First-principles data

formula & system & functional & remark & result \\
\hline
pristine tantalum (110) substrate & Ru atom (in C8H10O2Ru; bonded to 6 C, and to 3 Ta of the surface) of the adsorbed product of the step Ru(dmbd)(CO)3 → Ru(dmbd)(CO)2* + CO* (dmbd = 2,3-dimethylbutadiene), adsorbed at a surface density of 0.81 × 10¹⁴ per cm² & RPBE ΔSCF on r2SCAN+rVV10 geometries & its lab check passed, but had no case like this; its calibration, in a metal, may not carry over; the product may have lower forms; less sure for a transition metal in a compound & Ru 3d5/2 core-level binding energy relative to E$_{F}$ (calibrated against one experimental peak) 280.04 eV \\
OH-terminated amorphous HfO$_{2}$ (6.7 OH nm⁻²) & Ru atom (in a molecule with no bond to the surface; bonded to 10 C) of intact adsorbed Ru(EtCp)2, adsorbed at a surface density of 0.84 × 10¹⁴ per cm² & HSE06 ΔSCF on r2SCAN+rVV10 geometries & its lab check passed, but had no case like this; one small patch, and a learned potential made the glass; its calibration, in a metal, may not carry over; less sure for a transition metal in a compound & Ru 3d5/2 BE (vs. E$_{vac}$ of the adsorbate-free surface, one-point calibration to experiment) 284.91 eV \\
Ru(0001)-p(2×2)-O (θ = 1/4, hcp sites) & surface Ru atom (bonded to 9 Ru, and to Cl of the adsorbate; 1.2 Å below the adsorbate-free surface's top heavy atom; one of 2 alike) beside intact adsorbed AlMeCl2, adsorbed at a surface density of 0.99 × 10¹⁴ per cm² & r2SCAN ΔSCF on r2SCAN+rVV10 geometries & its lab check passed, but had no case like this & Ru 3d5/2 core-level binding energy relative to E$_{F}$ (calibrated against one experimental peak) 279.60 eV; Ru 3d5/2 BE shift from the substrate signal -0.39 eV; initial-state contribution to the substrate-referenced ruthenium 3d5/2 binding-energy shift -0.34 eV; Ru 3d5/2 core-level shift from the substrate line (final-state part only) -0.05 eV \\
pristine platinum (111) substrate & Ru atom (bonded to 4 O) of intact adsorbed RuO4, adsorbed at a surface density of 0.94 × 10¹⁴ per cm² & r2SCAN ΔSCF on r2SCAN+rVV10 geometries & its lab check passed, but had no case like this; its calibration, in a metal, may not carry over; less sure for a transition metal in a compound & Ru 3d5/2 core-level binding energy relative to E$_{F}$ (calibrated against one experimental peak) 282.82 eV \\
bare RuAl(110) & surface Ru atom (bonded to 6 Al and 4 Ru, and to 3 C of the adsorbate; 0.4 Å above the adsorbate-free surface's top heavy atom) beside intact adsorbed (2,4-dimethylpentadienyl)(ethylcyclopentadienyl)ruthenium, coverage 1.00 per nm² & PBEsol ΔSCF on r2SCAN+rVV10 geometries & its lab check passed, but had no case like this; partly dissociated, with a bond stretched by over 18%; its calibration, in a metal, may not carry over & Ru 3d5/2 core-level binding energy relative to E$_{F}$ (calibrated against one experimental peak) 279.40 eV \\
bare TiN(111), ending in Ti & Ru atom (bonded to 3 Ti of the surface) of reacted RuO4 (split into Ru (on Ti) and 4 × O (on Ti)), adsorbed at a surface density of 1.08 × 10¹⁴ per cm² & PBEsol ΔSCF on r2SCAN+rVV10 geometries & its lab check passed, but had no case like this; its calibration, in a metal, may not carry over; other products may be lower; less sure for a transition metal in a compound & Ru 3d5/2 core-level binding energy relative to E$_{F}$ (calibrated against one experimental peak) 278.81 eV \\
bare (10$\bar{1}$0) face of AlN & Ru atom (bonded to 9 C, and to Al of the surface) of intact adsorbed Ru(EtCp)2, adsorbed at a surface density of 0.59 × 10¹⁴ per cm² & HSE06 ΔSCF on r2SCAN+rVV10 geometries & its lab check passed, but had no case like this; partly dissociated, with a bond stretched by over 18%; its calibration, in a metal, may not carry over; less sure for a transition metal in a compound & Ru 3d5/2 BE (vs. E$_{vac}$ of the adsorbate-free surface, one-point calibration to experiment) 284.95 eV \\
pristine palladium (111) substrate & Ru atom (bonded to 4 O) of intact adsorbed RuO4, adsorbed at a surface density of 0.95 × 10¹⁴ per cm² & PBEsol ΔSCF on r2SCAN+rVV10 geometries & its lab check passed, but had no case like this; its calibration, in a metal, may not carry over; less sure for a transition metal in a compound & Ru 3d5/2 core-level binding energy relative to E$_{F}$ (calibrated against one experimental peak) 282.76 eV \\